DFT results

formula & system & functional & shortest S-W distance [Å] & Bader charge of the S solute [e] & expansion normal to the boundary, relative to the clean one [Å] \\
\hline
S-decorated Σ3 (111)[1-10] STGB of BCC W & interstitial, 1.44 solute atoms per nm² & r2SCAN & 2.25 & -1.25 & 0.12 \\